Compound, Space group, Theory, Formation energy [eV per atom]
trigonal Ge₂LaMgNi₂, P3̄m1, GAM, -0.42